Computed values

According to rev-vdW-DF2, the reaction Ru(dmbd)(CO)3* + O* → Ru(CH3C(CH2)C(CH2)CH2)(CO)3* + OH* on Ru(10-15) precovered with 5.9 O per nm² (1.69 nm² cell, dmbd: 2,3-dimethylbutadiene) (remark: the search may have missed a lower arrangement of the layer) has a C-H bond length in the transition state (breaking bond) of 1.45 Å, a TS H···O distance (bond formation) of 1.17 Å, an imaginary frequency of the transition state (magnitude, rigid slab) of 1155 1/cm, a q_ads(TS), net Bader charge of -1.58 e and a zero-point energy correction to the forward activation energy of -0.17 eV. According to HSE06 on r2SCAN geometries, an O atom (bonded to 2 Ga and 2 Zn; to 2 Ga and 1 Zn without the defect; 3.83 Å from the defect) at an O vacancy (charge +2; the missing O was bonded to 1 In and 3 Zn; nearest metals Zn at 2.2 Å, Zn at 2.2 Å, Zn at 2.3 Å, In at 2.4 Å and Zn at 3.0 Å) in amorphous In-Ga-Zn-O (In:Ga:Zn = 1:3:6) (remark: such values missed their lab check; a learned potential made the glass; includes a lasting rearrangement of the glass) has a ¹⁷O NMR quadrupolar coupling parameter C_Q of 5.22 MHz. According to r²SCAN, an O atom (bonded to 3 Ga; 2.73 Å from the defect) at an O vacancy (charge 0; the missing O was bonded to 2 Ga and 1 Zn; nearest metals Ga at 1.6 Å, Ga at 1.7 Å, Zn at 2.7 Å, Ga at 3.4 Å and Zn at 3.5 Å) in amorphous In-Ga-Zn-O (In:Ga:Zn = 2:3:1) (remark: such values missed their lab check; a learned potential made the glass) has a ¹⁷O NMR quadrupolar coupling parameter C_Q of 5.46 MHz and an asymmetry parameter η of the electric field gradient tensor of 0.44. At the HSE06//r2SCAN+rVV10 level, one Sn adatom on a diamond(111) surface whose top C atoms each carry one H (remark: the same calculation in r2SCAN+rVV10 missed its lab check on barriers) shows an Ea for hopping along the fast-diffusion direction of 0.024 eV.